formula & symmetry & system & method & remark & result \\
\hline
m-hafnium(IV) oxide & - & indium dopant on a hafnium site complexed with an aluminum dopant on a hafnium site, charge -1, spin 1/2, about C1 symmetry, nucleus: Hf with 7 O at 2.03 to 2.28 Å, 3.68 Å from the atom with the most spin & r²SCAN on HSE06 geometries & this charge is never the stable one & net unpaired spin inside the atomic Voronoi polyhedron 0.000 electrons \\
a-InGaO (In:Ga = 1:5) & - & O atom (bonded to 3 Ga; 1.59 Å from the defect) at interstitial H (charge +1; as a hydroxyl; nearest metals Ga at 2.3 Å, Ga at 2.5 Å, Ga at 2.6 Å, Ga at 3.0 Å and Ga at 3.2 Å) & r2SCAN meta-GGA & such values missed their lab check; a learned potential made the glass & ¹⁷O C_Q 2.87 MHz; EFG asymmetry parameter η 0.22 \\
wolfram (W) & Im-3m & randomly distributed substitutional Ni on W sites, c = 3.0/100 per lattice site, no phonons, direction-averaged & r²SCAN + Kubo-Greenwood on PBEsol geometries & - & ρ0 20.4 μΩ·cm; specific residual resistivity of the defects ρ0/c 6.8 μΩ cm per % of sites \\
amorphous In-Ga-Zn oxide (In:Ga:Zn = 3:2:1) & - & O atom (neighbours Ga at 1.86 Å (which has 4 O), Ga at 2.02 Å (5 O), In at 2.12 Å (6 O), In at 2.18 Å (6 O)), defect-free, quenched sample 5, 1 eV broadening, energy scale calibrated to ZnO's measured peak & r²SCAN with a full core hole & not checked against measurements; a learned potential made the glass & O K-edge XAS peak cross-section (1st of 2 peaks) 1.24 Mb; peak absorption cross section at the oxygen K edge (2nd peak out of 2) 0.76 Mb \\
alpha-aluminum(III) oxide & - & zirconium dopant on an aluminum site complexed with a germanium dopant on an aluminum site, charge +1, spin 1/2, about C3 symmetry, nucleus: Ge with 3 O at 1.82 Å, part of the defect and with the most spin & HSE06 hybrid DFT & this charge is never the stable one; the isotropic part lacks core polarization & ⁷³Ge isotropic HF parameter a -972 MHz; anisotropic ⁷³Ge hyperfine coupling constant b (A∥ = a + 2b) -13.5 MHz \\
porous organosilicate glass (SiCOH) with two methyl groups to three Si (modelled as Si27C18O45H54) & - & reaction Si-CH3 + HBr → Si-Br + CH4 of one molecule with one Si-CH3 bond, at one 1.84 Å bond picked for a low transition state, with the attacked Si bonded to 3 O and 1 C, and the leaving C to 3 H and 1 Si at angles of 111°, 111° and 112° to the bond & transition-state theory on r²SCAN+rVV10 & not checked against measurements; the glass is a bond-switching model; no tunnelling or back reaction & base-10 logarithm of the ZPE-inclusive rate prefactor in s⁻¹ at 25 °C 11.6; log₁₀ k (k in s⁻¹, from the reactant complex, 400 °C) -0.5; common logarithm of the rate per bond in s⁻¹ at sorption equilibrium with 1 bar of gas at 400 °C -4.5; base-10 logarithm of the ZPE-inclusive rate prefactor in s⁻¹ at 400 °C 12.0; log₁₀ k (k in s⁻¹, from the reactant complex, 900 °C) 4.9; common logarithm of the rate per bond in s⁻¹ at sorption equilibrium with 1 bar of gas at 900 °C -0.1 \\
amorphous In-Zn oxide (In:Zn = 2:1) & - & O atom (bonded to 2 In and 2 Zn; to 1 In and 2 Zn without the defect; 2.88 Å from the defect) at interstitial H (charge -1; as H on metal; nearest metals Zn at 1.6 Å, Zn at 2.4 Å, In at 2.7 Å, In at 3.3 Å and In at 3.4 Å) & LAK on r²SCAN geometries & such values missed their lab check; a learned potential made the glass; usually not the lowest form at this charge & ¹⁷O C_Q 0.81 MHz \\
rutile tin(IV) oxide & - & helium at an interstitial site, lowest-energy structure on the migration pathway & r2SCAN meta-GGA & not checked against measurements & relaxation volume in charge state 0 2.5 Å3 \\
Mo3Si & Pm-3n & Cr3Si-type structure, in shear on (001) along [010], other stresses relaxed & r2SCAN meta-GGA & - & strain along the plane normal under 21% shear 1.9 %; strain along the plane normal under 24.5% shear 2.6 %; strain along the plane normal under 28% shear 3.6 % \\
the gas-phase ion-pair formation e⁻ + SbH2(NEt2) → SbH2⁻ + NEt2⁺ (rearranged) + e⁻ & - & - & CCSD(T)//ωB97X-D3(BJ) & not checked against measurements & thermodynamic threshold (T = 0 K) 5.82 eV \\
Pt & Fm-3m & Cr on Pt's site at the 1/2⟨110⟩ 60° dislocation, Burgers vector 1/2⟨110⟩, line along ⟨110⟩, glide plane (111), one defect per 8.3 Å of line & RPBE on PBEsol geometries & the same calculation in r2SCAN missed its lab check in other metals & segregation energy to the dislocation, sign chosen so that positive means attraction 0.02 eV \\
nitrogen replacing a dangling-bond germanium atom back-bonded to three germanium atoms close to the Ge(001)–GeO2 interface & - & 0.8 angstroms inside the germanium from interface 1 & r2SCAN meta-GGA & one site in one model; not checked against measurements & passivation reaction energy (negative if exothermic) exchanging atoms with N2 molecules and Ge (Fermi level at mid-gap of Ge) 0.37 eV \\
ordered AlSb0.75As0.25 & P-43m & sodium dopant on an aluminum site, ordered structure, atoms exchanged with the bulk elements & HSE06 hybrid DFT & not converged with the cell's size; not checked against measurements & formation energy at the VBM for charge state 0 2.39 eV \\
dissociation of adsorbed H2 into 2 adsorbed H atoms on Mo(110) at an EtCp coverage of 2.3 nm⁻² & - & surface cell area 1.75 nm² & harmonic transition-state theory on RPBE//rev-vdW-DF2 & the saddle has no imaginary mode on a rigid slab; the saddle is mainly another motion than the bond's breaking & log10 kb (s⁻¹ per site, unit coverages) at 300 °C 3.5; log10 of the reactive sticking coefficient at 300 °C, neglecting site blocking by the layer -4.9 \\
bare α-quartz SiO2(0001), closed by siloxane bridges & - & N atom (in C9H24HfN3; bonded to 2 C and Hf; one of 3 alike) of the adsorbed product of the step Hf(NEtMe)4 → Hf(NEtMe)3* + NEtMe*, coverage 0.70 per nm² & r²SCAN ΔSCF on r²SCAN+rVV10 geometries & not checked against measurements; the product may have lower forms & nitrogen 1s core-level shift (CLS) from the N site with 2 C and one Hf as nearest neighbours in an isolated Hf(NEtMe)4 molecule 0.26 eV; N 1s BE shift due to initial-state effects, relative to N coordinated by 2 C and Hf in gas-phase TEMAH 0.79 eV; final-state term ΔE_final of the N 1s binding-energy shift from N with 2 C and one Hf as nearest neighbours in Hf(NEtMe)4 vapour -0.53 eV \\
Si2H6(ads) → SiH3SiH2(ads) + H(ads) on Si-terminated NiSi2(111), CO-precovered at 7.8 nm⁻² & - & surface cell area 1.15 nm² & harmonic transition-state theory on RPBE//rev-vdW-DF2 & the surface itself rearranges; the layer rearranges into a lower form than its reference; the layer has a lower arrangement that the search missed; counts from the reactant's rearranged layer; the top may be too high, as its layer is in a higher form than the reactant's; the layer is metastable; only an estimate, as no saddle converged; the reactant is unbound in this method, so this means little & 200 °C forward rate constant, log10(k/s⁻¹) 4.5; 300 °C forward rate constant, log10(k/s⁻¹) 5.8; 400 °C forward rate constant, log10(k/s⁻¹) 6.7 \\